DFT results

Th5InAs4 (R-3m, no. 166) by DFT (r2SCAN) → density 9.24 g/cm³, energy above competing phases 67 meV/atom, cohesive energy 5.66 eV/atom, states at Fermi level 0.67 per eV per atom
BaYPt2 (Pmmn, no. 59) by DFT (r2SCAN) → volume 26.1 Å³ per atom